Simulation summary

crystal, space group, case, experiment, functional, remark, result
a-Si0.6Ge0.4O2/MoS2 monolayer insulator-semiconductor interface, -, -, -, r2SCAN with hybrid band edges, a learned potential made the glass; this method failed its lab check, conduction band lineup (Si0.6Ge0.4O2 measured from MoS2) 1.994 eV; valence band lineup (MoS2 measured from Si0.6Ge0.4O2) 4.46 eV
NiPdAu intermetallic, "P4/nmm, #129", -, -, r2SCAN with spin–orbit coupling, -, orbital moment of Pd for c-axis magnetisation 0.018 μB; μ_orb of Pd (spins ∥ a) 0.015 μB
Fe2Rh5Zn, I4/mmm, -, -, r2SCAN with spin–orbit coupling, -, μ_orb of Fe (spins ∥ a) 0.055 μB; μ_orb of Fe (spins ∥ [0 1 −4]) 0.053 μB
LaScTeO6, "P-31c, #163", CB electrons, -, HSE06 with spin–orbit coupling, -, Seebeck coefficient α for a doping density of 1e+18/cm³ at 900 K -738 μV K⁻¹; Seebeck coefficient α for a doping density of 1e+19/cm³ at 900 K -540 μV K⁻¹; Seebeck coefficient α for a doping density of 1e+20/cm³ at 900 K -346 μV K⁻¹; Seebeck coefficient α for a doping density of 1e+21/cm³ at 900 K -172 μV K⁻¹
vanadium cobalt platinum hydride (V2CoPtH), "P4/mmm, #123", -, -, DFT-r2SCAN, -, electric field gradient (EFG) V_zz at platinum nuclei -5.32 ×10²¹ V/m²; Pt-site field-gradient asymmetry parameter 0.31
Ti3Ir2Au intermetallic, "P4/mmm, #123", -, -, DFT-r2SCAN, -, Au quadrupolar coupling constant C_Q (absolute value) 47.9 MHz; highest-frequency Au NQR line 24.0 MHz
BaMnPtO6, P312, -, -, r2SCAN shifted to the HSE06 gap, -, real refractive index (589 nm) 1.46
Y8GaAl2, C2/m, -, -, DFT-r2SCAN, -, electric field gradient (EFG) V_zz at gallium nuclei 1.83 ×10²¹ V/m²; Ga-site field-gradient asymmetry parameter 0.56; Ga quadrupolar coupling constant C_Q (absolute value) 7.56 MHz; highest-frequency Ga NQR line 3.97 MHz
chalcopyrite ZnSiN2, -, -, "ZnSiN2 (Pna21): refractive index = 2.18 (film, at 676.4 nm, in the basal plane, TM guided mode, assumed to be n_y), refractive index = 2.205 (film, at 676.4 nm, along c, TE max guided mode, assumed to be n_z)", DFT-r2SCAN, -, ordinary index of refraction n_o (E ⊥ c) 2.216; refractive index for polarisation parallel to the c-axis 2.185
calcium bismuth hafnium oxide (CaBi2HfO6), "R3, #146", Cr_Hf, -, r2SCAN with HSE06 band edges, further charges may be stable, (1+/2+) CTL above the VBM 1.39 eV; (1+/2+) CTL below the CBM 2.90 eV
4H-Ge, -, -, -, HSE06 with spin–orbit coupling, -, σ/τ at zero doping and T = 300 K 3.4e-05 ×10¹⁸ per Ω m s; σ/τ at zero doping and T = 600 K 0.019 ×10¹⁸ per Ω m s; σ/τ at zero doping and T = 900 K 0.24 ×10¹⁸ per Ω m s
Cu2HgGeSe2S2, "Fmm2, #42", -, -, DFT-r2SCAN, -, "single-axis rms displacement u_rms (Cu, 0 K) 0.055 Å; single-axis rms displacement u_rms (Hg, 0 K) 0.045 Å; single-axis rms displacement u_rms (Ge, 0 K) 0.041 Å; single-axis rms displacement u_rms (Se, 0 K) 0.043 Å; single-axis rms displacement u_rms (S, 0 K) 0.051 Å"
TmPaSe4, C2/m, -, -, r2SCAN+rVV10, 4f levels left out, formation energy with SOC -1.770 eV/atom
cesium potassium neptunium oxide (Cs2KNp2O7), "P21, #4", -, -, DFT-r2SCAN, -, shortest Np–O bond length 1.91 Å; shortest K–O bond length 2.99 Å; shortest Cs–O bond length 3.09 Å
R-3m Bi2GeTe4(0001) on I4/mmm BaO2(001), -, -, -, r2SCAN+rVV10 with HSE06 band edges, this method missed its lab check, conduction band lineup (Bi2GeTe4 measured from BaO2) -3.12 eV
Sr2IrIn8 intermetallic, "P4/mmm, #123", -, -, DFT-r2SCAN, -, Ir quadrupolar coupling constant C_Q (absolute value) 11.6 MHz; highest-frequency Ir NQR line 5.80 MHz
silver bismuth tin sulfide (AgBiSnS3), "P21/m, #11", -, -, r2SCAN with spin–orbit coupling, "The undoped crystal's own electrons and holes change the coefficient by 10 μV/K or more up to 10¹⁸ per cm³ at 900 K, and the second set's often at heavier doping and lower temperature too. Those values hang on the gap, and on giving electrons and holes the same relaxation time. r2SCAN usually makes a gap too narrow. HSE06 gives these bands a gap of 1.23 eV", intrinsic Seebeck coefficient at 900 K with DOS scattering 11 μV K⁻¹
ZnS, P3m1, holes, -, HSE06 with spin–orbit coupling, -, Seebeck coefficient α for a doping density of 1e+18/cm³ at 900 K 720 μV K⁻¹; Seebeck coefficient α for a doping density of 1e+19/cm³ at 900 K 522 μV K⁻¹; Seebeck coefficient α for a doping density of 1e+20/cm³ at 900 K 327 μV K⁻¹; Seebeck coefficient α for a doping density of 1e+21/cm³ at 900 K 150 μV K⁻¹
Ba5PdAu intermetallic, "C2/c, #15", Mössbauer signal from 197Au nuclei, -, DFT-r2SCAN, -, Au quadrupole splitting -3.21 mm/s; electric field gradient (EFG) V_zz at gold nuclei -30.0 ×10²¹ V/m²; Au-site field-gradient asymmetry parameter 0.23
MnPd3Zn12 intermetallic, "P4/mmm, #123", -, -, r2SCAN with spin–orbit coupling, -, magnetocrystalline anisotropy constant 0.062 MJ/m³; magneto-crystalline anisotropy energy E_MCA 0.086 meV per magnetic atom
CuNpBr6, C2, -, -, r2SCAN+U+rVV10, -, average QTAIM atomic volume of Cu 13.5 Å^3; average QTAIM atomic volume of Np 19.3 Å^3; average QTAIM atomic volume of Br 36.9 Å^3
Ta2RuPt, I4/mmm, -, -, DFT-r2SCAN, -, electric field gradient (EFG) V_zz at tantalum nuclei 2.07 ×10²¹ V/m²; Ta quadrupolar coupling constant C_Q (absolute value) 159 MHz; highest-frequency Ta NQR line 34.1 MHz; electric field gradient (EFG) V_zz at ruthenium nuclei -0.67 ×10²¹ V/m²
InNbO4, C2/m, "Nb on In's site, in the growth that favours it most", -, r2SCAN with HSE06 band edges, -, charge-state +2 formation energy (E_F at the VB maximum) -6.75 eV; charge-state +1 formation energy (E_F at the VB maximum) -2.93 eV; charge-state 0 formation energy (E_F at the VB maximum) 1.25 eV; charge-state -1 formation energy (E_F at the VB maximum) 6.10 eV
copper manganese telluride (CuMnTe4), "P2/m, #10", -, -, r2SCAN with spin–orbit coupling, -, orbital moment of Mn with magnetisation in the [1 0 −0.86] direction 0.038 μB